Simulation summary

## Sr3NiPtO6 [R-3c], (01-12) surface, ending in O over SrNi, from the bulk band edges
HSE06 results
CBM depth below vacuum: 1.48 eV

## (110)-oriented Pd21Ge8 surface [I41/a, no. 88], terminated by Pd over Ge
r²SCAN results
work function Φ: 4.66 eV

## Y5Ge3O [P63/mcm, no. 193], O_i migration, path: the easiest that leads in all three directions
r2SCAN on a learned potential's paths results
migration barrier Em for 3D percolation: 1.36 eV

## (100)-oriented perovskite CrPuO3 surface, terminated by 2 O over Pu, from the bulk band edges
r²SCAN results
ionisation energy: 3.69 eV

## Sr3SiO5 (strontium oxyorthosilicate) [P4/ncc, no. 130], (100) facet, terminated by Sr over O
r²SCAN results
mean in-plane tensile surface stress: 0.2 N/m

## In7Ga3 [P-1], (01-1) surface, ending in half a plane of Ga over In
r²SCAN results
mean in-plane tensile surface stress: 0.1 N/m

## SrIn2P2 [P63/mmc, no. 194], substitutional S impurity at the P site (S_P)
HSE06 results
remark: further charges may be stable
E(1+/0) - E_VBM: 1.02 eV
donor ionization energy (1+/0): 0.00 eV

## sulvanite-type copper tantalum telluride, H interstitial (H_i), Δμ at the growth limit of lowest defect ΔHf
r2SCAN+rVV10 with HSE06 band edges results
E_f(q = +1, EF = E_VBM): 1.25 eV
E_f(q = 0, EF = E_VBM): 1.78 eV
E_f(q = -1, EF = E_VBM): 2.68 eV

## (100)-oriented MgZrN2 surface [I41/amd, no. 141], terminated by MgZrN2 over MgZrN2, from the bulk band edges
r²SCAN results
ionisation energy: 4.24 eV

## β-trisilicon tetranitride, substitutional Al impurity at the Si site (Al_Si)
DD-RSH-CAM results
remark: further charges may be stable
zero-phonon line for electron capture in charge state 0: 5.50 eV
Franck-Condon shift dFC for capture of an electron by a center of charge 0: 1.05 eV
⟨ħω⟩ (e⁻ capture, initial q = 0): 87 meV
lower limit on the Huang–Rhys factor for electron capture by a center of charge 0: 12.0
classical electron capture barrier ΔEb (initial charge 0): 4.75 eV
free-to-bound emission peak (radiative electron capture, initial q = 0): 4.46 eV

## (10-11)-oriented Ba2LaFe3O9 surface [P-3m1, no. 164], terminated by Ba over O, from the bulk band edges
r²SCAN results
ionisation energy: 4.28 eV

## (21-34)-oriented KTlO2 surface [R-3m, no. 166], terminated by KTlO2 over KTlO2, from the bulk band edges
HSE06 results
ionisation energy: 5.27 eV

## Ba2MnS3 [Pnma], (101) surface, ending in Mn over 2 S
r2SCAN+rVV10 results
γ_surf: 0.76 J/m²

## (001)-oriented Ba3Sc2O7 surface [I4/mmm, no. 139], terminated by O over Ba
r²SCAN results
site-projected magnetic moment of the outermost O atoms: 0.45 μB

## α-strontium monoaluminate, Sr self-interstitial (Sr_i)
r2SCAN with HSE06 band edges results
remark: further charges may be stable
number of unpaired spins in charge state +2: 0.00
number of unpaired spins in charge state +1: 1

## Cr1.5Fe0.5B [I4/mcm], random alloy
r²SCAN results
average magnitude of the local Cr spin moment (atomic spheres): 0.28 μB
average magnitude of the local Fe spin moment (atomic spheres): 2.15 μB

## Ni0.75Fe0.25MoO4 [P2/c], random alloy
HSE06 results
calculated energy band gap: 1.47 eV

## α-aluminium oxide, pair made of a substitutional Ge impurity at the Al site and a substitutional Mg impurity at the Al site (Ge_Al–Mg_Al)
HSE06 results
defect magnetic moment μ in the q = +1 state: 1 μB
defect magnetic moment μ in the q = 0 state: 0 μB
defect magnetic moment μ in the q = -2 state: 0 μB

## AgCd2InS4 [I-42m, no. 121], S vacancy (V_S)
r2SCAN+rVV10 with HSE06 band edges results
E(2+/0) - E_VBM: 0.54 eV
E_CBM - E(2+/0): 1.22 eV

## Y2Pd [Pnma, no. 62], Pd and Y on each other's sites, charge: 0
r²SCAN results
close anti-site pair energy: 2.31 eV

## K2UO4 (potassium monouranate) [I4/mmm, no. 139], substitutional Sr impurity at the K site (Sr_K)
r2SCAN with HSE06 band edges results
E(1+/0) - E_VBM: 2.79 eV
donor ionization energy (1+/0): 1.13 eV

## Ba3Sn2 [P43212, no. 96], substitutional C impurity at the Sn site (C_Sn)
r2SCAN with HSE06 band edges results
number of unpaired spins in charge state +1: 1
number of unpaired spins in charge state 0: 0.00
number of unpaired spins in charge state -1: 1

## LiCuO [I4/mmm, no. 139], self-trapped hole
r²SCAN results
remark: no self-trapped carrier was found
polaron self-trapping energy: 0.00 eV

## ZnO (zinc(II) oxide), N interstitial (N_i)
r2SCAN with HSE06 band edges results
remark: further charges may be stable
free-to-bound emission linewidth at 300 K (hole capture in charge state 0): 0.65 eV